adsorbed RhCl(PF3)2 on Rh(111) with preadsorbed NH at 5.7 per nm², 1.57 nm² cell / rev-vdW-DF2 / shortest Rh(adsorbate)–Rh(surface) bond length 2.59 Å / nearest-neighbour Cl_ads–Rh_surf distance 2.39 Å / Rh-Cl bond length of the adsorbed species 2.52 Å / Rh-P bond length of the adsorbed species 2.17 Å / maximum F-P bond length within the adsorbate 1.60 Å